First-principles data

rev-vdW-DF2 run on 4-atom Sb cluster on hydroxylated α-Al2O3(0001), with 15.3 bridging OH per nm², adsorption only, no surface reaction (remark: the same calculation in r2SCAN+rVV10 missed its lab check; the flat form isn't level) finished: flat-lying to heaped or upright conversion energy = -1.71 eV
r²SCAN+rVV10 run on short-circuited Fe/KNbO3/Fe heterostructure (tetragonal P4mm film, all layers (001)-oriented), monodomain ferroelectric of 17 cation planes with NbO2 terminations, bcc iron epitaxially strained to it, atomically sharp interfaces (remark: not checked against measurements; carriers spilled into the film in r2SCAN+rVV10, so barriers and fields reflect a pinned band edge, not the interface) finished: zero-field out-of-plane polarisation of the structure at the centre of the film = 22.9 μC/cm²
r²SCAN+rVV10 run on Cu2O in its bulk form [Pn-3m], etch reaction 1/2 Cu2O(s) + HCl(g) + CO(g) → CuCl(CO)(g) + 0.5 H2O(g) finished: ΔE_rxn per atom removed (overall reaction) = -0.40 eV
r²SCAN on HSE06 geometries run on low quartz (SiO2), S–Al defect pair (S_{O}–Al_{Si}), charge +2, spin 1/2, about C1 symmetry, nucleus: O with 1 S at 1.58 Å and 1 Si at 1.74 Å, 1.58 Å from the atom with the most spin (remark: in a test radical the isotropic part was over 25% off the all-electron value) finished: a_iso(¹⁷O) = -29.9 MHz, ¹⁷O anisotropic hfi parameter (A∥ − a)/2 = -29.8 MHz